Calculated properties

Q: What does DFT-r2SCAN give for Sc4PdZn3 (Im-3m, cubic)?
A: The calculated density is 5.47 g/cm³, the ΔE vs. competing phases is 0 meV per atom, the cohesive energy is 3.61 eV per atom and the total density of states (TDOS) at EF is 0.70 per eV per atom.

Q: What does DFT-r2SCAN give for a (100) slab of Sr2MgTeO6 (C2/m, monoclinic) (remark: may be polar)?
A: The surface energy γ is 1.42 J/m^2.